First-principles data

a 3-atom W cluster on bare TiC(100) (lowest flat-lying form) was studied in r2SCAN+rVV10, where its shortest W-W distance within the cluster equals 2.28 Å, its shortest distance to a surface C atom equals 1.98 Å, its net Bader charge on the cluster equals 1.17 e, its net Hirshfeld spin moment on the cluster equals 0.0 μB and its adhesion energy against the free cluster frozen in this shape (positive if bound) equals 10.21 eV.

aqueous-phase scission of the silicon–nitrogen bond in Si(OH)₃-NHCH₃ (a molecular model for SiCN) by H₃PO₄ (explicit solvation by 3 further H2O, 1 mol dm⁻³ etchant, by an associative mechanism) was studied in PBE0-D3(BJ)/SMD//B3LYP-D4 (remark: this method missed its lab check; the change with temperature is unreliable; ωB97M-V's Si-N barriers are far below those from measured etch rates), where its log10 of the Eyring rate per bond in s⁻¹ (80 °C, 1 mol/L of etchant) equals 8.7 and its log10 of the Eyring rate per bond in s⁻¹ (160 °C, 1 mol/L of etchant) equals 9.6.

Within r2SCAN+rVV10, single Hf atom on unsupported 1H-phase MoS₂ monolayer with a pore left by removing one Mo and its full shell of six S (at the highest point of the minimum-energy path through the sheet) (remark: the spin state depends on the k-mesh) is found to have a Hirshfeld moment of Hf of 0.32 μB and a net spin moment of 2 μB.

Within r2SCAN+rVV10, atomic Cl adsorbed on bare bixbyite Y2O3(111) (coverage 0.52 per nm²) (remark: the gap nearly closes, so it's sensitive to the cell and method) is found to have a shortest bond from adsorbate Cl to surface Y of 2.84 Å.

Within DD-RSH-CAM, an interstitial Pd atom (Pdᵢ) in rutile SnO₂ (remark: a lower state may be missing; less sure for a partly filled d or f shell; the host's gap may be too wide; this method missed its lab check) is found to have a transition level above valence band (+4/+3) of 1.36 eV, a transition level below conduction band (+4/+3) of 2.78 eV, a transition level above valence band (+3/+2) of 2.11 eV, a transition level below conduction band (+3/+2) of 2.03 eV, a transition level above valence band (+2/+1) of 3.16 eV and a transition level below conduction band (+2/+1) of 0.98 eV.

Within PBEsol on HSE06 geometries, the model's 76 N atoms bonded to four Ga in the GaN in a stack of pseudomorphic Al0.25Ga0.75N on GaN(0001) (remark: atoms' shifts narrowly missed their lab check; one small model of the interface; the alloy is an ordered stand-in) is found to have a mean initial-state N 1s binding-energy shift (relative to the mean line inside the GaN) of 0.00 eV, a lowest initial-state N 1s binding-energy shift (relative to the mean line inside the GaN) of -0.05 eV and a highest initial-state N 1s binding-energy shift (relative to the mean line inside the GaN) of 0.05 eV.

Within HSE06, a Mn-for-W substitution (MnW) in 2H-WSe₂ (P6₃/mmc, no. 194) is found to have a distance from the Mn atom to its nearest neighbour, Se (charge -2) of 2.42 Å and a displacement of the Mn atom from the lattice site (charge -2) of 0.25 Å.

The reaction Ta(NMe2)5 → Ta(NMe2)4* + NMe2* (Ta(NMe2)5 = pentakis(dimethylamido)tantalum) at a full inhibitor layer of acetic acid (bound by AcOH → C2H3O2* + ½ H2; 6.7 per nm²) on bare Cu(111) (1.48 nm² cell, gas at 10 Pa) was studied in transition-state theory on optB88-vdW//r2SCAN+rVV10 (remark: not checked against measurements; a surface atom is drawn up, over an unknown barrier; from a constrained structure, not a true saddle; the inhibitors move aside, over an unknown barrier; with estimated vibrations), where its log10 of the rate constant of the reaction from the adsorbed state in s⁻¹ (250 °C) equals -4.6.

An O atom (bonded to 3 Ga at 1.87 to 1.98 Å) in amorphous In-Ga-O with In:Ga = 3:1 (defect-free, melt-quenched sample 1) was studied in r2SCAN with semicore states (remark: such values missed their lab check; a learned potential made the glass), where its quadrupole coupling C_Q of ¹⁷O equals 3.75 MHz.

Within r²SCAN, interstitial oxygen in an m-HfO₂(001) stack contacted on both sides by Ti₃AlC(001) electrodes (m-HfO₂, interface 1, distance to outer electrode plane 7.6 Å, defect density 7.5×10¹³/cm²) (remark: one site in one model; the defect moves or rebonds away from this site; a lone defect's would differ; far spins add noise; only one void was searched; not checked against measurements) is found to have a formation energy at the electrode's Fermi level (against O2 molecules) of -4.90 eV.

Within HSE06, an Al monovacancy (VAl) in theta-Al₂O₃ (C2/m, no. 12) (charge -2, spin 1/2, on the Al site with 4 O at a mean 1.77 Å, about Cs symmetry, nucleus: O with 2 Al at 1.89 to 1.90 Å, with the most spin) is found to have an isotropic ¹⁷O hyperfine coupling a of -47.9 MHz, an axial ¹⁷O hyperfine coupling b (A∥ = a + 2b) of -133 MHz, a quadrupole coupling eQVzz/h of ¹⁷O of -15.5 MHz, a field-gradient asymmetry η of 0.24, a net spin on the atom (in its Voronoi cell) of 0.901 electrons and a net s spin on the atom (in its PAW sphere) of 0.013 electrons.

the surface step H₂* + Cl* → HCl* + H* over Si-terminated TaSi₂(10-12) was studied in rev-vdW-DF2, where its H-H distance in the transition state (breaking bond) equals 1.15 Å, its H-Cl distance in the transition state (forming bond) equals 1.46 Å, its magnitude of the transition state's imaginary frequency (rigid slab) equals 294 cm-1, its net Bader charge on the adsorbate in the transition state equals -0.65 e and its zero-point correction to the forward barrier equals 0.01 eV.

Within scalar-relativistic r2SCAN, a neutral Si atom interacting with a neutral Cd atom in vacuum (CM-frame energies, classical scattering off the repulsive wall of the lowest electronic state found) (remark: not checked against measurements) is found to have a momentum-transfer cross section (at 100 eV) of 3.76 Å², a momentum-transfer cross section (at 300 eV) of 2.33 Å², a momentum-transfer cross section (at 1000 eV) of 1.18 Å² and a momentum-transfer cross section (at 3000 eV) of 0.567 Å².

Within PBEsol on HSE06 geometries, interstitial N in monoclinic ZrO2 (P21/c) (charge 0, spin 1/2, about C1 symmetry) (remark: this charge is never the stable one) is found to have a net spin on all the N atoms of 0.62 electrons, a net spin on all the O atoms of 0.37 electrons and a net spin on all the Zr atoms of 0.01 electrons.

An Al-for-Zr substitution (AlZr) in rock-salt ZrN was studied in r²SCAN (remark: not checked against measurements), where its isotropic principal value of the elastic dipole (positive if it expands the crystal) equals -9.6 eV.

the gas-phase reaction GaCl2(OiPr) → GaCl2 + OiPr was studied in PBE0-D3(BJ) (remark: not checked against measurements), where its bond dissociation enthalpy at 298 K equals 344.5 kJ/mol and its reaction entropy at 298 K and 1 bar equals 179 J/(mol K).